Within r2SCAN+rVV10, the reaction Zn-O + HCl → Zn-Cl + H-O of one molecule with one Zn-O bond in Zn2SiO4 glass (at one 3.36 Å bond picked for a low transition state, with the attacked Zn bonded to 3 O, and the leaving O to 1 Si and 2 Zn at angles of 64°, 113° and 139° to the bond, in the product) (remark: a learned potential made the glass; other bonds change too; the molecule falls apart with no barrier; the attacked bond doesn't fully break) is found to have a Bader charge of the attacked Zn of 1.30 e, a Bader charge of the leaving O of -1.49 e, a Bader charge of the molecule's Cl of -0.63 e and a Bader charge of the transferred H of 0.69 e.